Computed values

[DFT-r2SCAN] FeMoTi2 (space group Fm-3m), (110)-oriented surface: work function φ = 4.53 eV
[r2SCAN+rVV10] Ba3Cu4P2 (space group P-3m1), (01-13)-oriented surface: work function φ = 2.73 eV
[DFT-r2SCAN] S2Se14TlV8 (space group Pmm2), (010)-oriented surface: work function φ = 4.78 eV
[r2SCAN+rVV10] BiLi7Mg (space group P3m1), (11-20)-oriented surface: work function φ = 3.34 eV
[DFT-r2SCAN] Rh2ZnAl (space group Fm-3m), (110) surface: work function φ = 4.75 eV
[r2SCAN+rVV10] CsLa3SnTe3 (space group P2/m), (001) surface: work function φ = 0.83 eV
[DFT-r2SCAN] Fe6Ga (space group R-3m), (01-15)-oriented surface: work function φ = 3.84 eV
[DFT-r2SCAN] Ga6La (space group Cmcm), (010)-oriented surface: work function φ = 3.75 eV
[DFT-r2SCAN] Au2Ca5Sb (space group I4/mcm), (112)-oriented surface: work function φ = 2.66 eV
[DFT-r2SCAN] Al3CuSc2 (space group R-3m), (21-31)-oriented surface: work function φ = 3.70 eV
[DFT-r2SCAN] As2Co2Ge4Pt (space group P21/c), (30-2)-oriented surface: work function φ = 4.76 eV
[DFT-r2SCAN] IrLa2Ni2 (space group C2/m), (001)-oriented surface, without spin polarization: work function φ = 2.34 eV
[DFT-r2SCAN] C2ScW (space group Fd-3m), (100)-oriented surface: work function φ = 3.57 eV
[DFT-r2SCAN] Mg4MnN6Ta (space group C2/m), (132)-oriented surface: work function φ = 4.15 eV
[r2SCAN+rVV10] BaGa6Pd (space group P4/mmm), (101)-oriented surface: work function φ = 3.11 eV
[DFT-r2SCAN] Hf2In (space group P63/mmc), (10-10)-oriented surface: work function φ = 4.03 eV